Relaxed structures from a DFT study of cleavage through a sheet of Se on Ir sites in the (111) plane of Ir (Fm-3m); 3.91 Se per nm² or 1 per 4 primitive cells of the plane, neutral cell, cut between atomic planes 2.22 Å apart

They can include metastable forms, forms that only their symmetry keeps from distorting, and reference structures, such as a clean host or a free molecule. Many lattices were held, and may come from another functional. Learned potentials proposed many of the starting structures, and made any amorphous part.

A slab (27 Ir and 1 Se atoms), relaxed in r2SCAN with the first 4 atoms held:
28
Lattice="5.4355 0 0 2.7177 4.7073 0 0 0 25.8" pbc="T T F"
Ir 1.359 0.785 12.907
Ir 4.077 0.785 12.907
Ir 2.718 3.138 12.907
Ir 5.435 3.138 12.907
Ir 1.354 0.783 6.3
Ir 4.074 0.784 6.299
Ir 2.712 3.139 6.298
Ir 5.428 3.134 6.3
Ir 2.713 1.568 8.458
Ir 5.428 1.565 8.463
Ir 4.074 3.922 8.463
Ir 6.789 3.92 8.466
Ir 2.713 0 10.671
Ir 6.788 2.349 10.67
Ir 4.071 2.352 10.675
Ir 8.151 4.706 10.672
Ir 2.72 1.568 15.127
Ir 5.439 1.573 15.139
Ir 4.092 3.926 15.127
Ir 6.807 3.918 15.112
Ir 2.708 0.007 17.305
Ir 2.729 4.67 17.349
Ir 6.77 2.329 17.354
Ir 4.07 2.357 17.372
Ir 4.302 0.844 19.464
Ir 2.578 2.939 19.519
Ir 5.313 3.362 19.501
Se 2.406 0.766 20.863

A periodic cell of the crystal with a sheet of the guest (Ir27Se), relaxed in r2SCAN:
{"group": "R-3m", "cell": {"a": 5.435, "c": 46.883}, "sites": [["Ir", "6c", 0, 0, 0.143], ["Ir", "6c", 0, 0, 0.2863], ["Ir", "6c", 0, 0, 0.4297], ["Ir", "9e", 0, 0.5, 0], ["Ir", "18h", 0.0003, 0.5001, 0.4287], ["Ir", "18h", 0.0005, 0.5002, 0.8571], ["Ir", "18h", 0.0034, 0.5017, 0.2848], ["Se", "3a", 0, 0, 0]]}

A periodic cell of the crystal with a sheet of the guest (27 Ir and 1 Se atoms), relaxed in r2SCAN:
28
Lattice="5.4355 0 0 2.7177 4.7073 0 -2.7177 -1.5691 15.6473" pbc="T T T"
Ir 1.363 0.759 1.11
Ir 4.094 0.739 1.184
Ir 2.727 3.116 1.171
Ir 5.466 3.129 1.188
Ir 2.72 1.549 3.377
Ir 5.44 1.547 3.371
Ir 4.076 3.905 3.37
Ir 6.789 3.903 3.426
Ir -0.005 -0.02 5.602
Ir 2.708 -0.015 5.606
Ir 1.355 2.333 5.601
Ir 4.076 2.335 5.606
Ir 1.358 0.765 7.828
Ir 4.073 0.766 7.835
Ir 2.714 3.119 7.833
Ir 5.426 3.114 7.83
Ir -1.362 -0.804 10.01
Ir 1.36 -0.804 10.066
Ir 0.003 1.55 10.059
Ir 2.724 1.552 10.063
Ir 2.748 -0.028 12.248
Ir 1.378 2.363 12.247
Ir 0.013 -0.014 12.266
Ir 4.083 2.34 12.322
Ir 3.947 0.764 14.539
Ir 5.439 3.113 14.526
Se 0.945 0.747 14.564
Ir 2.716 3.116 14.55
